Calculated properties

Within HSEsol, Zn₄MgSe₅ (space group Imm2) is found to have a magnetic moment per atom of 0.00 μB per atom.
Within DFT (r2SCAN), MgAgAsS₃ (space group P2₁3) is found to have a magnetic moment per atom of 0.00 μB per atom.
Within r²SCAN+rVV10, Bi₃Lu₅S₁₂ (space group Pm) is found to have a magnetic moment per atom of 0.00 μB per atom.
ZrBaKSbO₆ (space group P4/nmm) was studied in DFT (r2SCAN), where its magnetic moment per atom equals 0.00 μB per atom.